Computed values

## BPS4 (I-4), (100) surface, 13.2 Å film
DFT-LDA results
VBM depth below vacuum: 5.34 eV

## rhombohedral Pb2SeTe(11-20) (R-3m, No. 166), t_film = 9.0 Å
TPSS results
VBM depth below vacuum: 4.81 eV

## beta-OPb (Pbcm, No. 57), 2D form, 2 monolayers
r2SCAN+rVV10 results
VBM depth below vacuum: 4.96 eV

## PbHgS2 (R3m), (11-20) surface, 4.1 Å film
HSE06@PBE results
VBM depth below vacuum: 5.74 eV

## 2H-WTe2 (P63/mmc), sheet, 4 layers
HSE06@PBE results
VBM depth below vacuum: 4.73 eV

## monoclinic AlBN2(010) (Cm, No. 8), t_film = 8.2 Å
DFT (PBEsol) results
VBM depth below vacuum: 4.81 eV

## wurtzite GaP (P63mc), (11-20) surface, 9.6 Å film
DFT-LDA results
VBM depth below vacuum: 5.66 eV
measured: GaP (F-43m): ionisation energy 6.01 eV

## 4H-S2Sn, 2D form, 4 monolayers
HSE06@PBE results
remark: doubtful
VBM depth below vacuum: 7.16 eV
measured: S2Sn (P-3m1): ionisation energy 6.44 eV (single crystal, 300 K, slight surface contamination, possible band bending, XPS)